Computed values

We ran r²SCAN on Sb_Si substitutional impurity at the TiSi(001)∥Si(111) interface (1.95 × 10¹⁴ atoms per square centimeter) (remark: the contact is strongly strained; an idealized interface; this method failed its lab check) and found that its energy relative to the main interface site (in place of Si, in the interior of Si) is 0.96 eV, its energy relative to the main interface site (in place of Si, in the sixth atomic layer of Si) is 0.91 eV, its energy relative to the main interface site (in place of Si, in the third atomic layer of Si) is 0.70 eV, its energy relative to the main interface site (in place of Si, in the second atomic layer of Si) is 0.39 eV, its energy relative to the main interface site (in place of Si, in the first atomic layer of Si) is 0.00 eV and its energy relative to the main interface site (in place of Si, in the first atomic layer of TiSi) is 0.26 eV.

We ran r²SCAN+rVV10 with HSE06 band edges on CaSe(100) [Fm-3m] covered by HfO<sub>2</sub>(111) [Fm-3m] and found that its valence offset (film less substrate) is -2.60 eV and its conduction offset (film less substrate) is -0.01 eV.

When GaSb(001) contacted by Ru<sub>2</sub>Si is calculated with r²SCAN with HSE06 band edges (remark: this method failed a lab check: a barrier's change between two contacts on one III–V crystal; this method failed a lab check: a barrier's change between two nitrides or other such compounds on Si or Ge), the electron barrier is 0.38 eV and the hole barrier is 0.15 eV.

When ZnO(000-1) contacted by TiC is calculated with r²SCAN, the interface energy is -3.31 J/m².